Within LAK on r2SCAN geometries, the O atom (of those within 4 Å) whose 1s level changes most at interstitial H (charge -1) in amorphous In-Ga oxide (In:Ga = 2:1) (remark: such values missed their lab check; a learned potential made the glass; some sites aren't minima in HSE06; some sites include a lasting rearrangement of the glass; most sites probably have a lower form) is found to have a mean magnitude of the nuclear quadrupole coupling constant C_Q of ¹⁷O over the 6 sites bonded to 3 In of 5.25 MHz, a mean magnitude of the ¹⁷O quadrupolar coupling constant C_Q over the 6 sites coordinated by 3 In and 1 Ga of 2.21 MHz and a mean magnitude of the nuclear quadrupole coupling constant C_Q of ¹⁷O over the 4 sites bonded to 4 In of 2.66 MHz.
A hydroxyl's O at interstitial H (charge +1) in amorphous multicomponent oxide with In, Ga and Zn cations in a mole ratio of 1:4:1 was studied in LAK on r2SCAN geometries (remark: such values missed their lab check; a learned potential made the glass; some sites include a lasting rearrangement of the glass), where its mean magnitude of the ¹⁷O quadrupolar coupling constant C_Q over the 6 sites coordinated by 1 In and 1 Ga equals 6.83 MHz, its mean magnitude of the ¹⁷O quadrupolar coupling constant C_Q over the 3 sites coordinated by 1 In and 2 Ga equals 3.98 MHz and its size of the quadrupole coupling C_Q of ¹⁷O, mean over the 4 sites where it's bonded to 1 In, 1 Ga and 1 Zn equals 5.50 MHz.
The O atom (of those within 4 Å) whose 1s level changes most at an O vacancy (charge 0) in amorphous In-Ga oxide (In:Ga = 1:5) was studied in r2SCAN (remark: such values missed their lab check; a learned potential made the glass; some sites include a lasting rearrangement of the glass), where its mean magnitude of the ¹⁷O quadrupolar coupling constant C_Q over the 11 sites coordinated by 1 In and 2 Ga equals 4.88 MHz.
Within LAK on r2SCAN geometries, a hydroxyl's O at interstitial H (charge +1) in InGaZnO₄ (amorphous, quench rate = 270 K/ps) (remark: such values missed their lab check; a learned potential made the glass; some sites include a lasting rearrangement of the glass) is found to have a mean magnitude of the ¹⁷O quadrupolar coupling constant C_Q over the 6 sites coordinated by 1 In and 2 Zn of 5.72 MHz.